Simulation summary

CoCl2(10-14) carrying one additional CoCl2 formula unit, reaction Co* + CO(g) → Co(CO)* at the added Co atom (originally bonded to 4 Cl), simulation cell with a 1.49 nm² cross-section parallel to the surface by rev-vdW-DF2//r2SCAN+rVV10 (remark: not checked against measurements) => reaction energy of ligand uptake -1.37 eV
alpha-AlF3 (01-12) slab with one surplus AlF3 formula unit on the surface, reaction Al(acac)2* + F* + Sn(acac)2(g) → Al(acac)3* + SnF(acac)(g) at the added Al atom (originally bonded to 5 F), simulation cell with a 1.92 nm² cross-section parallel to the surface by rev-vdW-DF2//r2SCAN+rVV10 (remark: not checked against measurements; a state may be metastable; crowded by its periodic images) => reaction energy of ligand uptake -0.22 eV
F-covered amorphous Al2O3 (7.2 F atoms/nm²), reaction Al* + F* + C2H6(g) → Al(C2H5)* + HF(g) at a top Al atom (originally bonded to 2 O and 2 F), simulation cell with a 1.11 nm² cross-section parallel to the surface by ωB97M-V//r2SCAN+rVV10 (remark: not checked against measurements; one patch of a glass that a learned potential made; the surface is metastable, as it has a lower form) => reaction energy of ligand uptake 1.86 eV
5-fold site on the ScF3(100) surface, reaction Sc* + F* + C2H6(g) → Sc(C2H5)* + HF(g) at a top Sc atom (originally bonded to 5 F), simulation cell with a 1.62 nm² cross-section parallel to the surface by r2SCAN+rVV10 (remark: not checked against measurements) => reaction energy of ligand uptake 2.96 eV
fluorinated monoclinic HfO2(-111), with 18.3 F per nm², reaction Hf* + F* + HBr(g) → HfBr* + HF(g) at a top Hf atom (originally bonded to already come out onto the surface, 6.3 Å from its site, and has 6 F), in a rebuilt form of the surface, 1.31 nm² cell by r2SCAN+rVV10 (remark: not checked against measurements; the surface has many rebuilt forms, and lower ones may exist; the surface is metastable, as it has a lower form) => reaction energy of ligand uptake 0.00 eV
clean bixbyite In2O3(111), reaction In(HCOO)2* + HCOOH(g) → In(HCOO)3* + H* (on O) at a top In atom (originally bonded to 5 O), simulation cell with a 1.78 nm² cross-section parallel to the surface by RPBE//r2SCAN+rVV10 (remark: not checked against measurements; a state may be metastable; the last uptake includes an O atom's return to its site) => reaction energy of ligand uptake -0.29 eV
fluorinated w-ZnO(10-10) (11.9 F/nm²), reaction Zn(Me2amd)* + F* + H(Me2amd)(g) → Zn(Me2amd)2* + HF(g) (Me2amd = N,N'-dimethylacetamidinate) at a top Zn atom (originally bonded to 4 F and 1 O), simulation cell with a 1.34 nm² cross-section parallel to the surface by RPBE//r2SCAN+rVV10 (remark: not checked against measurements; the surface is metastable, as it has a lower form) => reaction energy of ligand uptake 1.22 eV
β-ZrF4(-111), reaction Zr* + F* + SiCl4(g) → ZrCl* + SiFCl3(g) at a top Zr atom (originally bonded to 6 F), 1.80 nm² cell by r2SCAN+rVV10 (remark: not checked against measurements) => reaction energy of ligand uptake -0.27 eV
amorphous SiO2 with 4.1 F per nm², reaction Si* + F* + HI(g) → SiI* + HF(g) at a top Si atom (originally bonded to 3 O and 1 F), 1.45 nm² cell by HSE06-D3(BJ)//r2SCAN+rVV10 (remark: not checked against measurements; one patch of a glass that a learned potential made) => reaction energy of ligand uptake 0.63 eV
HfF4(100), reaction Hf(hfac)* + F* + Hhfac(g) → Hf(hfac)2* + HF(g) at a top Hf atom (originally bonded to 6 F), 1.52 nm² cell by ωB97M-V//r2SCAN+rVV10 (remark: not checked against measurements; a state may be metastable; crowded by its periodic images) => reaction energy of ligand uptake -0.16 eV
(0001) LaF3, reaction La(hfac)2* + F* + Hhfac(g) → La(hfac)3* + HF(g) at a top La atom (originally bonded to 9 F), simulation cell with a 1.33 nm² cross-section parallel to the surface by ωB97M-V//r2SCAN+rVV10 (remark: not checked against measurements; a state may be metastable; crowded by its periodic images) => reaction energy of ligand uptake 0.35 eV
six-coordinated surface site of GaF3(01-12), reaction Ga* + F* + SiCl4(g) → GaCl* + SiFCl3(g) at a top Ga atom (originally bonded to 6 F), simulation cell with a 2.01 nm² cross-section parallel to the surface by r2SCAN+rVV10 (remark: not checked against measurements) => reaction energy of ligand uptake -0.75 eV